DFT results

## Sm$_{3}$TaO$_{7}$ [C222$_{1}$, #20]
r2SCAN results
elastic constant (C44): 106 GPa
elastic constant (C55): 87.1 GPa
elastic constant (C66): 76.0 GPa

## CaAu7Zn5 [Imm2]
r2SCAN results
states at Fermi level with spin-orbit coupling: 0.29 per eV per atom